monoclinic Cu2 In3 Sr3 [C2/m]; DFT-r2SCAN; elastic stiffness C44: 24.3 GPa; elastic stiffness C55: 12.8 GPa; elastic stiffness C66: 34.6 GPa; elastic stiffness C15: 1.5 GPa; elastic stiffness C25: -0.4 GPa; elastic stiffness C35: -2.0 GPa
rhombohedral F12 K2 O1 Zr3 [R-3m]; DFT-r2SCAN; ab-plane hole mass: 31 m_e